Within DFT (LDA), SnW3O8 (space group Immm, orthorhombic) (remark: doubtful: it includes the strain energy of another functional's geometry) is found to have a ΔH_mix relative to SnO2 (P42/mnm) and WO2 (P42/mnm) of 105.1 meV atom⁻¹.